Calculations on an In atom (with a share of the trapped electrons; neighbours O at 2.14, 2.16, 2.17 and 2.18 Å; nearest metal In at 3.05 Å; 5.47 Å from the defect) at interstitial H (charge -1; as a hydroxyl; nearest metals In at 2.6 Å, In at 2.7 Å, In at 2.7 Å, In at 3.0 Å and In at 3.1 Å) in a-InZnO (In:Zn = 5:1) with DFT-r2SCAN (remark: such values missed their lab check, which had only other elements; a learned potential made the glass; it may ionize in a larger cell; metals trap two of the electrons, and in HSE06 such forms are almost never as stable as charge +1; includes a lasting rearrangement of the glass) yield a quadrupole coupling constant C_Q of ¹¹⁵In of -76 MHz and an asymmetry parameter η of the electric field gradient tensor of 0.55.

Calculations on an In atom (bonded to 5 O; 2.75 Å from the defect) at interstitial H (charge -1; as a hydroxyl; nearest metals Ga at 2.3 Å, Ga at 2.4 Å, In at 2.7 Å, In at 2.8 Å and In at 3.0 Å) in amorphous indium gallium zinc oxide with an atomic ratio of In:Ga:Zn = 2:3:1 with LAK on r2SCAN geometries (remark: such values missed their lab check, which had only other elements; a learned potential made the glass; metals trap two of the electrons, and in HSE06 such forms are almost never as stable as charge +1; includes a lasting rearrangement of the glass) yield a quadrupole coupling constant C_Q of ¹¹⁵In of -352 MHz.

With LAK on r2SCAN geometries, we obtain for an In atom (bonded to 6 O; 2.83 Å from the defect) at an O vacancy holding two H (charge +2; as one H on metal and a hydroxyl; the missing O was bonded to 1 In and 2 Ga; nearest metals Ga at 1.8 Å, Ga at 2.0 Å, In at 2.6 Å, In at 3.3 Å and In at 3.3 Å) in a-InGaO (In:Ga = 2:1) (remark: such values missed their lab check, which had only other elements; a learned potential made the glass; includes a lasting rearrangement of the glass) a quadrupole coupling constant C_Q of ¹¹⁵In of -185 MHz.

With HSE06 on r2SCAN geometries, we obtain for an In atom (bonded to 6 O; 2.18 Å from the defect) at an O vacancy holding one H (charge +1; as H on metal; the missing O was bonded to 2 In and 2 Zn; nearest metals Zn at 1.9 Å, In at 2.1 Å, In at 2.2 Å, Zn at 2.7 Å and Zn at 3.4 Å) in a-InZnO (In:Zn = 1:2) (remark: such values missed their lab check, which had only other elements; a learned potential made the glass; includes a lasting rearrangement of the glass) a quadrupole coupling constant C_Q of ¹¹⁵In of 177 MHz.

Calculations on an In atom (bonded to 6 O; to 5 O without the defect; 3.65 Å from the defect) at interstitial H (charge +1; as a hydroxyl; nearest metals Ga at 2.3 Å, Ga at 2.5 Å, In at 2.7 Å, In at 2.8 Å and Ga at 3.3 Å) in a-InGaO (In:Ga = 1:1) with LAK on r2SCAN geometries (remark: such values missed their lab check, which had only other elements; a learned potential made the glass; includes a lasting rearrangement of the glass) yield a quadrupole coupling constant C_Q of ¹¹⁵In of -289 MHz.

With r2SCAN with semicore states, we obtain for an In atom (bonded to 6 O at 2.10 to 2.41 Å) in amorphous In-Ga-Zn oxide (In:Ga:Zn = 4:1:1) (defect-free, quenched sample 6) (remark: such values missed their lab check, which had only other elements; a learned potential made the glass) a quadrupole coupling constant C_Q of ¹¹⁵In of 216 MHz.

With DFT-r2SCAN, we obtain for an In atom (bonded to 5 O; 3.66 Å from the defect) at interstitial H (charge +1; as a hydroxyl; nearest metals Zn at 2.4 Å, In at 2.7 Å, In at 2.7 Å, Zn at 2.9 Å and Zn at 3.0 Å) in amorphous indium gallium zinc oxide with an atomic ratio of In:Ga:Zn = 2:1:3 (remark: such values missed their lab check, which had only other elements; a learned potential made the glass; the sign means little, as η is near 1) a quadrupole coupling constant C_Q of ¹¹⁵In of 120 MHz and an asymmetry parameter η of the electric field gradient tensor of 0.95.

Calculations on an In atom (neighbours O at 2.06, 2.13, 2.13, 2.14 and 2.19 Å; nearest metal In at 3.13 Å; 2.26 Å from the defect) at an O vacancy (charge +2; the missing O was bonded to 2 In and 1 Ga; nearest metals Ga at 2.1 Å, In at 2.2 Å, In at 2.3 Å, In at 3.2 Å and Zn at 3.3 Å) in amorphous indium gallium zinc oxide with an atomic ratio of In:Ga:Zn = 3:1:1 with DFT-r2SCAN (remark: such values missed their lab check, which had only other elements; a learned potential made the glass; includes a lasting rearrangement of the glass) yield a quadrupole coupling constant C_Q of ¹¹⁵In of 301 MHz and an asymmetry parameter η of the electric field gradient tensor of 0.54.

Calculations on an In atom (bonded to 6 O at 2.14 to 2.28 Å) (the higher in coupling of 2 such) in a-InZnO (In:Zn = 2:1) (quenched, defect-free, sample ID 6) with r2SCAN with semicore states (remark: such values missed their lab check, which had only other elements; a learned potential made the glass) yield a quadrupole coupling constant C_Q of ¹¹⁵In of 202 MHz.

Calculations on an In atom (bonded to 6 O at 2.09 to 2.52 Å) in amorphous indium gallium zinc oxide with an atomic ratio of In:Ga:Zn = 5:1:6 (quenched, defect-free, sample ID 6) with LAK on r2SCAN geometries (remark: such values missed their lab check, which had only other elements; a learned potential made the glass) yield a quadrupole coupling constant C_Q of ¹¹⁵In of 239 MHz.

With r2SCAN with semicore states, we obtain for an In atom (bonded to 5 O at 2.04 to 2.19 Å) in amorphous In-Ga-Zn oxide (In:Ga:Zn = 2:1:2) (defect-free, quenched sample 7) (remark: such values missed their lab check, which had only other elements; a learned potential made the glass) a quadrupole coupling constant C_Q of ¹¹⁵In of 211 MHz.

Calculations on an In atom (bonded to 6 O; 3.59 Å from the defect) at interstitial H (charge +1; as a hydroxyl; nearest metals Zn at 2.4 Å, Ga at 2.7 Å, Zn at 2.8 Å, Ga at 2.8 Å and Zn at 2.9 Å) in a-InGaZnO4 at a low density of 5.53 g/cm³ with LAK on r2SCAN geometries (remark: such values missed their lab check, which had only other elements; a learned potential made the glass) yield a quadrupole coupling constant C_Q of ¹¹⁵In of 178 MHz.

With HSE06 on r2SCAN geometries, we obtain for an In atom (bonded to 6 O; 3.52 Å from the defect) at interstitial H (charge -1; as H on metal; nearest metals In at 1.8 Å, In at 1.9 Å, In at 3.0 Å, In at 3.1 Å and In at 3.1 Å) in a-InGaO (In:Ga = 3:1) (remark: such values missed their lab check, which had only other elements; a learned potential made the glass; usually not the lowest form at this charge; the sign means little, as η is near 1) a quadrupole coupling constant C_Q of ¹¹⁵In of -162 MHz.

With LAK on r2SCAN geometries, we obtain for an In atom (bonded to 5 O; 2.36 Å from the defect) at an O vacancy (charge +2; the missing O was bonded to 2 In and 2 Zn; nearest metals Zn at 1.8 Å, Zn at 2.0 Å, In at 2.4 Å, In at 2.4 Å and Ga at 3.1 Å) in amorphous indium gallium zinc oxide with an atomic ratio of In:Ga:Zn = 5:1:3 (remark: such values missed their lab check, which had only other elements; a learned potential made the glass; includes a lasting rearrangement of the glass) a quadrupole coupling constant C_Q of ¹¹⁵In of 258 MHz.

Calculations on an In atom (bonded to 6 O; 3.73 Å from the defect) at an O vacancy holding two H (charge 0; as two H on metals; the missing O was bonded to 3 In; nearest metals In at 2.2 Å, In at 2.3 Å, In at 2.4 Å, In at 3.2 Å and In at 3.2 Å) in glassy In2O3 with DFT-r2SCAN (remark: such values missed their lab check, which had only other elements; a learned potential made the glass) yield a quadrupole coupling constant C_Q of ¹¹⁵In of -105 MHz and an asymmetry parameter η of the electric field gradient tensor of 0.22.

Calculations on an In atom (bonded to 6 O; to 5 O without the defect; 3.58 Å from the defect) at an O vacancy holding two H (charge 0; as two H on metals; the missing O was bonded to 3 In and 1 Zn; nearest metals In at 1.7 Å, Zn at 2.3 Å, In at 2.4 Å, In at 2.7 Å and In at 3.6 Å) in a-InZnO (In:Zn = 1:3) with HSE06 on r2SCAN geometries (remark: such values missed their lab check, which had only other elements; a learned potential made the glass; the sign means little, as η is near 1) yield a quadrupole coupling constant C_Q of ¹¹⁵In of -237 MHz.